Simulation summary

Q: What does DFT-PBE give for ordered Si1.5Ge0.5N2O (#1)?
A: The ρ_calc is 3.214 g/cm3, the mean nearest-neighbour distance is 1.692 Å, the unit-cell parameter a is 4.963 Å, the cell parameter along the b axis is 5.333 Å, the c is 5.345 Å and the average distance from Ge to its 4 nearest neighbors is 1.826 Å.

Task: estimate the DFT (LDA) result for ScLaBiAlO6 (R3).
Answer: ρ_calc 7.301 g/cm3, mean nearest-neighbour distance 2.011 Å, unit-cell parameter a 5.486 Å, c 13.50 Å, average distance from Bi to its 6 nearest neighbors 2.398 Å and average distance from La to its 6 nearest neighbors 2.514 Å

Q: What does DFT-PBE give for InW intermetallic (#221)?
A: The ρ_calc is 13.53 g/cm3, the mean nearest-neighbour distance is 2.877 Å, the average distance from W to its 8 nearest neighbors is 2.877 Å and the average distance from In to its 8 nearest neighbors is 2.877 Å.

Q: What does DFT-PBE give for ordered Al0.25In0.75P0.5As0.5 (#6)?
A: The ρ_calc is 4.588 g/cm3, the mean nearest-neighbour distance is 2.532 Å, the unit-cell parameter a is 7.283 Å, the cell parameter along the b axis is 4.205 Å, the c is 7.307 Å and the angle between the a and c axes of the conventional cell is 109.4 deg.